HSE06 run on ZrMgSe2 in P6_3/mmc, #194 finished: calculated Eg = 0.68 eV
GGA-PBE run on Ga2ReGe in P4_2nm, #102, no spin finished: calculated Eg = 0.00 eV
r²SCAN run on WOsLiO6 in P321, #150 finished: calculated Eg = 0.56 eV
HSE06+D3 run on BiB3S6 in P6_3/m, #176 finished: calculated Eg = 2.47 eV
r²SCAN+rVV10 run on MoRb2Br6 in I4/mmm, #139 finished: calculated Eg = 0.14 eV
r²SCAN run on Pd4Cu2LaO8 in I4/mmm, #139 finished: calculated Eg = 0.00 eV
HSE06 run on NbAgCl6 in R3, #146 finished: calculated Eg = 2.57 eV
HSE06 run on cubic perovskite ZrBaS3 finished: calculated Eg = 1.21 eV; vs measured: ZrBaS3 (perovskite, Pnma): band gap = 1.73 eV (direct, UV-Vis and photoluminescence)
HSE06 run on Pb3Te2Se in Imm2 finished: calculated Eg = 1.00 eV
r²SCAN run on Pd5KAs3 in Cmcm, #63 finished: calculated Eg = 0.00 eV
HSE06 run on Fe3NiLi2F12 in P2, #3 finished: calculated Eg = 1.44 eV
r²SCAN+rVV10 run on VCuLi2S4 in P-42m, #111 finished: calculated Eg = 1.34 eV
r²SCAN run on InLi3Ge2 in I4_1/amd, #141 finished: calculated Eg = 0.00 eV
r²SCAN+rVV10 run on SbAs7 in R3, #146 finished: calculated Eg = 0.69 eV
r²SCAN run on Sn3Pb2Te5 in R-3m, #166 finished: calculated Eg = 0.50 eV
HSE06 run on CsLi3Hg2S4 in Cmme finished: calculated Eg = 2.37 eV
GGA-PBEsol run on AlLiCs2F6 in R-3m, #166 finished: calculated Eg = 7.37 eV
HSE06 run on PtCs3F in R-3c, #167 finished: calculated Eg = 2.33 eV
an optimally tuned hybrid with spin-orbit coupling run on ilmenite BiNaO3 finished: calculated Eg = 3.17 eV; vs measured: band gap = 2.53 eV
HSE06 run on Th3O4S2 in I4/mmm, #139 finished: calculated Eg = 2.52 eV
r²SCAN+rVV10 run on TaRbF5 in C2/c, #15 finished: calculated Eg = 1.06 eV
r²SCAN run on RuNbSb half-Heusler finished: calculated Eg = 0.57 eV
HSEsol run on Sr3SbBr3 in Pm-3m, #221 finished: calculated Eg = 2.14 eV
r²SCAN+rVV10 run on TaLaSrO5 in Cmc2_1, #36 finished: calculated Eg = 3.55 eV
HSE06 run on TiBaF6 in R-3m, #166 finished: calculated Eg = 6.71 eV
r²SCAN+rVV10 run on AlCr2SeCl5 in Cm finished: calculated Eg = 1.26 eV
r²SCAN run on W2MnB2 in Cmmm finished: calculated Eg = 0.00 eV
r²SCAN+rVV10 run on ThIrI in P-3m1 finished: calculated Eg = 0.78 eV
GGA-PBE run on Heusler Ru2TiAl in Fm-3m finished: calculated Eg = 0.00 eV
GGA-PBE run on CrMnK2S4 in I-4, #82 finished: calculated Eg = 0.17 eV
HSE06 run on CuLu2Se3Cl in P3m1, #156 finished: calculated Eg = 1.33 eV
r²SCAN+U run on FeBa3O5 in Cm, #8 finished: calculated Eg = 0.08 eV